* ScIr$_2$NiB (P4/mmm): HSEsol theoretical energy band gap 0.0 eV
* Ag$_2$AsOF$_5$ (Imm2): DFT-HSE06 theoretical energy band gap 3.3 eV
* YSc$_6$GaN$_8$ (Cmmm): DFT-HSE06 theoretical energy band gap 1.3 eV
* GeSnO (P3m1): DFT-HSE06 theoretical energy band gap 0.0 eV
* NbZr$_3$N$_4$ (Pmmm): DFT-HSE06 theoretical energy band gap 0.0 eV
* Nb2WC2 (R3m): DFT-HSE06 theoretical energy band gap 0.0 eV
* LaNiGe$_2$Sn (I4mm): DFT-PBEsol theoretical energy band gap 0.0 eV
* α-silver gallium oxide (R$\bar{3}$m), -1% uniaxial deformation along [11$\bar{2}$0]: DD-r2SCANH theoretical energy band gap 2.5 eV; vs experiment: unstrained AgGaO2 (α, R-3m): band gap = 2.4 eV
* Ag$_2$CdSnSTe$_3$ (Cm), -3% uniaxial deformation along [010]: r2SCANh theoretical energy band gap 0.7 eV
* TaNb$_2$S$_6$ (Cm): HSE06+D3(BJ) theoretical energy band gap 0.0 eV
* LiAg$_3$ (Pm$\bar{3}$m): rev-vdW-DF2 theoretical energy band gap 0.0 eV
* TiPtPdZn (I$\bar{4}$m2), keeping the ScPtPdZn lattice: DFT-HSE06 theoretical energy band gap 0.0 eV
* ordered Si$_{0.5}$Ge$_{0.5}$ (P$\bar{3}$m1): HSEsol theoretical energy band gap 0.7 eV; vs experiment: Si0.5Ge0.5 (alloy, amorphous): optical gap = 1.43 eV (film, hydrogenated a-Si,Ge:H, about 50 at.% Ge, magnetron sputtered, Tauc plot)
* FeGa2Si (P63/mmc): HISS theoretical energy band gap 0.0 eV
* CdSnSeO$_6$ (P312): DFT-PBEsol theoretical energy band gap 0.9 eV
* WMn2Pt (P4/mmm), +1.6% uniaxial strain along [110], other dimensions held: DFT-PBEsol theoretical energy band gap 0.0 eV
* CdHgZn$_2$Te$_4$ (Cm), -1% uniaxial deformation along [100]: DFT-HSE06 theoretical energy band gap 1.3 eV
* indium(III) oxide (In$_2$O$_3$) (C2/m): DFT-PBEsol theoretical energy band gap 0.9 eV; vs experiment: In2O3 (Ia-3): band gap = 2.62 eV (single crystal, indirect forbidden, optical absorption)
* In4GaP3Sb2 (Imm2): evGW@r2SCAN theoretical energy band gap 0.6 eV
* Pt2SnSiS2 (P21): DFT-HSE06 theoretical energy band gap 1.2 eV
* SrW$_2$Si$_2$C (P4/mmm): LAK theoretical energy band gap 0.0 eV
* CsTlInNbTe$_4$ (I222): DFT-PBEsol theoretical energy band gap 1.0 eV
* Cd$_2$ZnO$_3$ (Cc), under 10 GPa: BEEF-vdW theoretical energy band gap 0.0 eV
* Cs$_2$SrCaBr$_6$ (Fm$\bar{3}$m): DD-RSH-CAM theoretical energy band gap 7.1 eV
* Y$_2$PdSn (Amm2): DFT (LDA) theoretical energy band gap 0.0 eV
* NaLa$_2$TaO$_6$ (P2$_1$/c), -1.6% equibiaxial strain in (010): DFT-HSE06 theoretical energy band gap 5.7 eV
* NaLi$_4$NBr$_2$ (R$\bar{3}$m): DFT-HSE06 theoretical energy band gap 2.5 eV
* Sr$_2$CaPbTe$_4$ (P2/m), +0.5% uniaxial deformation along [001]: evGW0@r2SCAN theoretical energy band gap 3.1 eV
* Ag$_2$Ga$_2$SSe$_3$ (C2), +1.6% biaxial (001) strain at constant perpendicular cell length: DD-r2SCANH theoretical energy band gap 1.7 eV
* Cd$_4$BeSeTe$_4$ (I$\bar{4}$m2): DFT (LDA) theoretical energy band gap 0.8 eV
* Co$_2$NiSi$_3$P$_6$ (C2), under 8 GPa: PBEsol+DMFT theoretical energy band gap 0.0 eV
* SnTi$_3$C$_2$Ge$_2$ (Pmm2): DFT-PBEsol theoretical energy band gap 0.0 eV